First-principles data

Compound & Space group & System & Method & Calculated bandgap [eV] \\
\hline
orthorhombic Mn2Pt5Zn(100) surface & Pbam & 10.9 Å film & HSE06 & 0.0 \\